| Crystal | Symmetry | System | Method | Perpendicular strain ε_⊥ along the (0001) normal [%] |
|---|---|---|---|---|
| ordered InP0.5As0.5 | R3m, no. 160 | (0001) in-plane biaxial strain of +2% | r²SCAN | -1.128 |